Calculated properties

At the r2SCAN meta-GGA level, Ba7RhAu4 (Cm) shows an elastic tensor component C46 of 1.3 GPa.